When EtOH adsorbed on 4H-SiC(000-1), with one H on each top C atom (associative (non-dissociative) adsorption at 1.02 nm⁻²) is calculated with r2SCAN+rVV10, the shortest nonbonded distance from adsorbate H to surface H is 2.04 Å.